Q: What does DFT-HSE06 give for NiPt2Se4 (Fd-3m)?
A: The calculated band gap in the presence of spin-orbit coupling is 0.00 eV.

Task: estimate the DFT-r2SCAN result for Y2RhSn (P4/mmm).
Answer: calculated band gap in the presence of spin-orbit coupling 0.00 eV

Q: What does DFT-r2SCAN give for Sr2Ir3AgGa4 (P-4m2)?
A: The calculated band gap in the presence of spin-orbit coupling is 0.00 eV.

Task: estimate the DFT-r2SCAN result for HfTiRuRh (P4mm).
Answer: calculated band gap in the presence of spin-orbit coupling 0.00 eV

Q: What does DFT-r2SCAN give for Fe4Rh3Pt2 (C2/m)?
A: The calculated band gap in the presence of spin-orbit coupling is 0.00 eV.

Task: estimate the DFT-r2SCAN result for Au2HfIn (P4/mmm).
Answer: calculated band gap in the presence of spin-orbit coupling 0.00 eV

Q: What does DFT-HSE06 give for Ca2La3YTe6 (C2/m)?
A: The calculated band gap in the presence of spin-orbit coupling is 0.00 eV.

Q: What does DFT-r2SCAN give for ZrNiAuAl (P-3m1)?
A: The calculated band gap in the presence of spin-orbit coupling is 0.00 eV.

Q: What does DFT-HSE06 give for Rb2TlS2 (Cmc21)?
A: The calculated band gap in the presence of spin-orbit coupling is 0.00 eV.

Q: What does r2SCAN+rVV10 give for La3SbP2 (Immm)?
A: The calculated band gap in the presence of spin-orbit coupling is 0.00 eV.

Q: What does r2SCAN+rVV10 give for Sr4AuBi2Sb2 (C2/m)?
A: The calculated band gap in the presence of spin-orbit coupling is 0.00 eV.

Q: What does DFT-r2SCAN give for Ra2AcIrO6 (R-3)?
A: The calculated band gap in the presence of spin-orbit coupling is 0.00 eV.

Task: estimate the DFT-r2SCAN result for La6Ru2Sn (C2/m).
Answer: calculated band gap in the presence of spin-orbit coupling 0.00 eV

Q: What does r2SCAN+rVV10 give for Cd2InBi5 (Cm)?
A: The calculated band gap in the presence of spin-orbit coupling is 0.00 eV.

Task: estimate the r2SCAN+rVV10 result for Ca8Bi5As (I-4).
Answer: calculated band gap in the presence of spin-orbit coupling 0.00 eV

Task: estimate the DFT-r2SCAN result for HfZrAs (Pnma).
Answer: calculated band gap in the presence of spin-orbit coupling 0.00 eV

Task: estimate the DFT-r2SCAN result for Pd4Au5 (I4/mmm).
Answer: calculated band gap in the presence of spin-orbit coupling 0.00 eV

Q: What does DFT-r2SCAN give for LaCoIrSi2 (I-4m2)?
A: The calculated band gap in the presence of spin-orbit coupling is 0.00 eV.

Q: What does r2SCAN+rVV10 give for Y6BiSb2Te3 (C2/m)?
A: The calculated band gap in the presence of spin-orbit coupling is 0.00 eV.

Task: estimate the DFT-r2SCAN result for ScMg2Pt3 (P4/mmm).
Answer: calculated band gap in the presence of spin-orbit coupling 0.00 eV

Task: estimate the r2SCAN+rVV10 result for BaIn3Bi (I4mm).
Answer: calculated band gap in the presence of spin-orbit coupling 0.00 eV

Task: estimate the DFT-HSE06 result for 1T-Ta2CS2 (P-3m1).
Answer: calculated band gap in the presence of spin-orbit coupling 0.00 eV

Task: estimate the r2SCAN+rVV10 result for SrSc4Te6 (Cmcm).
Answer: calculated band gap in the presence of spin-orbit coupling 0.00 eV

Q: What does DFT-r2SCAN give for Mg4PdPt2Ag (R-3m)?
A: The calculated band gap in the presence of spin-orbit coupling is 0.00 eV.

Task: estimate the DFT-r2SCAN result for Y5Pd2Sb (I4/mcm).
Answer: calculated band gap in the presence of spin-orbit coupling 0.00 eV

Q: What does DFT-r2SCAN give for CuHg2Pt2O6 (C2/m)?
A: The calculated band gap in the presence of spin-orbit coupling is 0.00 eV.

Task: estimate the DFT-r2SCAN result for HfNiRu2B (P4/mmm).
Answer: calculated band gap in the presence of spin-orbit coupling 0.00 eV

Q: What does DFT-r2SCAN give for Sc9C2Bi3 (P-3m1)?
A: The calculated band gap in the presence of spin-orbit coupling is 0.00 eV.

Task: estimate the DFT-HSE06 result for K2CdSb2 (C2/m).
Answer: calculated band gap in the presence of spin-orbit coupling 0.00 eV

Q: What does DFT-HSE06 give for ordered Sc3SiTe1.5Se0.5 (C2/m)?
A: The calculated band gap in the presence of spin-orbit coupling is 0.00 eV.

Q: What does DFT-r2SCAN give for In3Ga8Sn3 (Immm)?
A: The calculated band gap in the presence of spin-orbit coupling is 0.00 eV.

Q: What does DFT-r2SCAN give for LaAuSi (I-4m2)?
A: The calculated band gap in the presence of spin-orbit coupling is 0.00 eV.